Calculated properties

We ran transition-state theory on HSE06-D3(BJ)//r2SCAN+rVV10 on the reaction O-[C4H12NSi]* + HfCl4 → O-HfCl3* + [C4H12NSi]Cl at a full inhibitor layer of bis(dimethylamino)dimethylsilane (bound by SiMe2(NMe2)2 + H* → SiC4H12N* + C2H7N; 2.0 per nm²), less one molecule per cell, on beta-Si₃N₄ (0001) with 6.0 OH and 6.0 NH groups per nm² (1.50 nm² surface unit cell, gas-phase pressure of 10 Pa) (remark: not checked against measurements; the slab has a lower form; with estimated vibrations) and found that its log10 of the net turnover frequency in s⁻¹ at 150 °C, neglecting competing reactions is -32.2, its log10 of the net turnover frequency in s⁻¹ at 250 °C, neglecting competing reactions is -23.5 and its log10 of the net turnover frequency in s⁻¹ at 350 °C, neglecting competing reactions is -17.7.